Calculations on the P_Cu substitutional defect at the Σ5(210)[001] STGB in fcc Cu (0 K tensile test normal to the grain boundary with no lateral cell relaxation, one P atom for every 0.14 nm² of boundary, 30-site bicrystal model measuring 3.6 Å in its narrowest direction with a boundary every 12 Å, original gauge length for strain taken as the clean bicrystal's length) with r2SCAN yield a most-elongated Cu-Cu bond distance at the stress peak of 3.19 Å, a largest empty-sphere radius at the maximum stress, measured to nuclear centres of 2.0 Å and a largest lateral relative displacement of neighbouring atom pairs at maximum stress of 0.2 Å.